Computed values

SCAN gives wurtzite magnesium telluride (P63mc, hexagonal) (-2% isotropic strain within the (11-20) plane) an energy difference ΔE with respect to the unstrained lattice of 4.679 meV atom⁻¹ and a mean biaxial stress (tension positive) of -1.071 GPa. PBE gives trigonal AuNiPdSn (P3m1, trigonal) (-1% isotropic strain within the (11-20) plane) an energy difference ΔE with respect to the unstrained lattice of 1.335 meV atom⁻¹ and a mean biaxial stress (tension positive) of -0.885 GPa. PBE gives monoclinic BaPI (Cc, monoclinic) (+2.4% isotropic strain within the (010) plane) an energy difference ΔE with respect to the unstrained lattice of 5.384 meV atom⁻¹ and a mean biaxial stress (tension positive) of 0.964 GPa. SevenNet-0+D3(BJ) (machine-learned potential) predicts that trigonal ordered In0.25Ga0.75Te0.375Se0.625 (P3m1, trigonal) ([1-100], [0001] shear strain component = +2.4%) has an energy difference ΔE with respect to the unstrained lattice of 0.294 meV atom⁻¹ and a shear component of the stress tensor of 0.138 GPa. CHGNet 0.3.0 (machine-learned potential) gives rhombohedral Ba2NdSbO6 (R-3, rhombohedral) ([0001] axis strained uniaxially by -3.6%) an energy difference ΔE with respect to the unstrained lattice of 7.478 meV atom⁻¹ and a uniaxial stress (+ tensile, − compressive) of -4.046 GPa. PBE predicts that a sheet of GaAsP2 (+0.75% uniaxial strain along a shortest lattice vector) has an energy difference ΔE with respect to the unstrained lattice of 0.388 meV atom⁻¹ and a 2D uniaxial stress σ (positive in tension) of 0.551 N/m. PBEsol predicts that CuPt-ordered In0.5Ga0.5Sb (-0.75% isotropic strain within the (0001) plane) has an energy difference ΔE with respect to the unstrained lattice of 1.162 meV atom⁻¹ and a mean biaxial stress (tension positive) of -0.749 GPa. PBEsol gives CuAu-ordered copper indium diselenide (+1% isotropic strain within the (001) plane) an energy difference ΔE with respect to the unstrained lattice of 0.824 meV atom⁻¹ and a mean biaxial stress (tension positive) of 0.607 GPa. CHGNet 0.3.0 (machine-learned potential) gives CuPt-ordered Ga0.5Al0.5As (R3m, rhombohedral) ([0001] axis strained uniaxially by +1.5%) an energy difference ΔE with respect to the unstrained lattice of 0.785 meV atom⁻¹ and a uniaxial stress (+ tensile, − compressive) of 0.580 GPa. PET-MAD-S 1.6 (machine-learned potential) predicts that orthorhombic CuBiO2 (Immm, orthorhombic) (-1.5% isotropic strain within the (010) plane) has an energy difference ΔE with respect to the unstrained lattice of 4.289 meV atom⁻¹ and a mean biaxial stress (tension positive) of -2.926 GPa. MACE-MPA-0+D3(BJ) (machine-learned potential) predicts that monoclinic ordered In0.6Ga0.4As (Cm, monoclinic) ((100) plane strained biaxially by -3%, remaining dimensions unchanged) has an energy difference ΔE with respect to the unstrained lattice of 22.00 meV atom⁻¹ and a mean biaxial stress (tension positive) of -4.767 GPa. PBEsol gives clinopyroxene calcium magnesium metasilicate (-2% isotropic strain within the (001) plane) an energy difference ΔE with respect to the unstrained lattice of 7.196 meV atom⁻¹ and a mean biaxial stress (tension positive) of -5.108 GPa.